First-principles data

unmodified platinum (111), ordered monolayer of the phosphonic acid C6H7O3P (R-PO(OH)2 → RPO3* + H2, R = phenyl), 5 molecules per nm², 2 per cell; rev-vdW-DF2; mean number of adsorbate–substrate bonds 3 per molecule; average length of the bonds between the molecule's oxygen and surface platinum 2.07 Å
bare Ta(110), ordered monolayer of the amine C6H7N (R-NH2 → RNH2*, R = phenyl), 4.35 molecules per nm², 2 per cell; rev-vdW-DF2 (remark: not every molecule is bonded to the surface; a ring has leant over, and binds through its carbons); mean number of adsorbate–substrate bonds 6 per molecule; average length of the bonds between the molecule's carbon and surface tantalum 2.44 Å; N(molecule)–Ta(surface) bond length 2.24 Å
Si(111), with one H on each top Si atom, ordered monolayer of the alkene C9H10 (Si-H* + R-CH=CH2 → Si-CH2CH2R*, R = benzyl), 3.91 molecules per nm², 2 per cell; rev-vdW-DF2; mean number of adsorbate–substrate bonds 1 per molecule; average length of the bonds between the molecule's carbon and surface silicon 1.92 Å
unpassivated (010) face of β-Ga2O3, ordered monolayer of the thiol C6H6S (R-SH → RS* + H*, R = phenyl, H* on a surface anion), 1.46 molecules per nm², 1 per cell; rev-vdW-DF2; mean number of adsorbate–substrate bonds 2 per molecule; average length of the bonds between the molecule's sulfur and surface gallium 2.40 Å